Computed values

Fm-3m Na2Te(111) on R-3c LaAlO3(0001) was studied in r2SCAN+rVV10, where its work of separation equals 0.68 J/m2, its shortest nearest-neighbor distance across the interface equals 2.20 angstrom and its interface dipole Δ equals 0.37 eV.